DFT results

We ran GGA-PBEsol on Au2AsPS8 (C2, no. 5) and found that its ΔEf is -0.04 eV atom⁻¹.
When MgIrRhAl (F-43m, no. 216) is calculated with MS1, the volume per atom is 13.8 Å3/atom.
We ran TASK on ZnCd4S2Se3 (Imm2) and found that its effective mass of electrons is 0.18 m_e.
When NiCu2Al (P4/mmm) is calculated with PET-OMat-S (machine-learned potential), the bulk elastic modulus is 151 GPa.
When Ga5Al3Sb4As4 (Amm2, no. 38) (-1.5% [100] uniaxial strain) is calculated with PET-OMat-S (machine-learned potential), the strain-induced change in total energy is 1.633 meV/atom and the uniaxial stress σ (positive in tension) is -1.320 GPa.
When LiMoOsGa (F-43m, no. 216) (at the lattice parameters of LiMoOsAl) is calculated with PET-MAD-S 1.6 (machine-learned potential) (remark: without LO-TO splitting), the top zone-centre optical mode is 417 cm⁻¹.
We ran HSE06 on Co2Fe3 (C2/m, no. 12) (under biaxial strain of -1.2% in the (001) plane) and found that its calculated energy gap is 0.00 eV.
When YLu3Zr2P6 (Amm2, no. 38) (under biaxial strain of -1.5% in the (010) plane) is calculated with GGA-PBEsol (remark: without LO-TO splitting), the top zone-centre optical mode is 377 cm⁻¹.
When Ca4Pd4ZnAg (C2/m, no. 12) is calculated with optPBE-vdW, the volume per atom is 22.1 Å3/atom.
When TaVGa (Imma) is calculated with N12, the DOS near EF (about ±0.2 eV) is 0.760 states/eV per atom.
When Ru4GeSi (P4/mmm, no. 123) is calculated with LDA, the DOS near EF (about ±0.2 eV) is 1.244 states/eV per atom.
We ran PET-OMAD-S (machine-learned potential) on zinc blende indium bismuthide and found that its highest Γ-point phonon frequency of the simulation cell is 141.1 cm⁻¹.
When VTiCN (I41md, no. 109) is calculated with optB88-vdW (remark: doubtful: it includes the strain energy of another functional's geometry), the ΔEf is -1.20 eV atom⁻¹.
We ran r²SCAN on SnGeTiO6 (P312, no. 149) and found that its calculated smallest direct gap is 3.080 eV.
We ran GGA-PBEsol on PbRuTeO6 (P312, no. 149) and found that its bulk elastic modulus is 100 GPa.
When In4NPAs2 (R3m, no. 160) (+1% [1-100] uniaxial strain) is calculated with r²SCAN, the average strain perpendicular to the loading direction is -0.315 %.